Calculated properties

YbNiAl2 intermetallic in Cmcm / r2SCAN meta-GGA / interband part of Im ε(ω) at a photon energy of 0.5 eV: 77 / interband part of Im ε(ω) at a photon energy of 0.75 eV: 46 / interband part of Im ε(ω) at a photon energy of 1 eV: 26 / interband part of Im ε(ω) at a photon energy of 1.25 eV: 19 / interband part of Im ε(ω) at a photon energy of 1.5 eV: 22 / interband part of Im ε(ω) at a photon energy of 2 eV: 17
Y5PS5 in C2/m / r2SCAN meta-GGA / interband part of Im ε(ω) at a photon energy of 3 eV: 2.2 / interband part of Im ε(ω) at a photon energy of 5 eV: 6.6
Mg2AlSn intermetallic in P2_1/m / r2SCAN meta-GGA / interband part of Im ε(ω) at a photon energy of 0.5 eV: 17 / interband part of Im ε(ω) at a photon energy of 0.75 eV: 13 / interband part of Im ε(ω) at a photon energy of 1 eV: 11 / interband part of Im ε(ω) at a photon energy of 1.25 eV: 14 / interband part of Im ε(ω) at a photon energy of 1.5 eV: 24 / interband part of Im ε(ω) at a photon energy of 2 eV: 45
Y2MgAg4Al3 in P-4m2 / r2SCAN meta-GGA / interband part of Im ε(ω) at a photon energy of 0.5 eV: 70 / interband part of Im ε(ω) at a photon energy of 0.75 eV: 35 / interband part of Im ε(ω) at a photon energy of 1 eV: 27 / interband part of Im ε(ω) at a photon energy of 1.25 eV: 17 / interband part of Im ε(ω) at a photon energy of 1.5 eV: 11 / interband part of Im ε(ω) at a photon energy of 2 eV: 6.3
YHfAl4 intermetallic in F-43m / r2SCAN meta-GGA / interband part of Im ε(ω) at a photon energy of 0.5 eV: 38 / interband part of Im ε(ω) at a photon energy of 0.75 eV: 31 / interband part of Im ε(ω) at a photon energy of 1 eV: 26 / interband part of Im ε(ω) at a photon energy of 1.25 eV: 30 / interband part of Im ε(ω) at a photon energy of 1.5 eV: 35 / interband part of Im ε(ω) at a photon energy of 2 eV: 38
CaMoRuP2 in I-4m2 / r2SCAN meta-GGA / interband part of Im ε(ω) at a photon energy of 0.5 eV: 49 / interband part of Im ε(ω) at a photon energy of 0.75 eV: 34 / interband part of Im ε(ω) at a photon energy of 1 eV: 19 / interband part of Im ε(ω) at a photon energy of 1.25 eV: 17 / interband part of Im ε(ω) at a photon energy of 1.5 eV: 17 / interband part of Im ε(ω) at a photon energy of 2 eV: 12
LaAuZn2Ge in Imm2 / r2SCAN meta-GGA / interband part of Im ε(ω) at a photon energy of 3 eV: 13 / interband part of Im ε(ω) at a photon energy of 5 eV: 8.4
Sc6MnSn2 intermetallic in P-62m / r2SCAN meta-GGA / interband part of Im ε(ω) at a photon energy of 3 eV: 9.4 / interband part of Im ε(ω) at a photon energy of 5 eV: 7.0
tantalum molybdenum boride (Ta3Mo3B4) in Amm2 / r2SCAN meta-GGA / interband part of Im ε(ω) at a photon energy of 3 eV: 20 / interband part of Im ε(ω) at a photon energy of 5 eV: 14
Zr4SiTe2 in I4/mcm / r2SCAN meta-GGA / interband part of Im ε(ω) at a photon energy of 0.5 eV: 32 / interband part of Im ε(ω) at a photon energy of 0.75 eV: 32 / interband part of Im ε(ω) at a photon energy of 1 eV: 22 / interband part of Im ε(ω) at a photon energy of 1.25 eV: 24 / interband part of Im ε(ω) at a photon energy of 1.5 eV: 23 / interband part of Im ε(ω) at a photon energy of 2 eV: 17
La3RhPd2 intermetallic in Cmmm / r2SCAN meta-GGA / interband part of Im ε(ω) at a photon energy of 0.5 eV: 16 / interband part of Im ε(ω) at a photon energy of 0.75 eV: 6.9 / interband part of Im ε(ω) at a photon energy of 1 eV: 11 / interband part of Im ε(ω) at a photon energy of 1.25 eV: 17 / interband part of Im ε(ω) at a photon energy of 1.5 eV: 20 / interband part of Im ε(ω) at a photon energy of 2 eV: 20
strontium manganese rhodium oxide (Sr2MnRhO6) in I4/m / r2SCAN+U / interband part of Im ε(ω) at a photon energy of 0.5 eV: 5.3 / interband part of Im ε(ω) at a photon energy of 0.75 eV: 7.5 / interband part of Im ε(ω) at a photon energy of 1 eV: 4.5 / interband part of Im ε(ω) at a photon energy of 1.25 eV: 5.0 / interband part of Im ε(ω) at a photon energy of 1.5 eV: 6.4 / interband part of Im ε(ω) at a photon energy of 2 eV: 6.6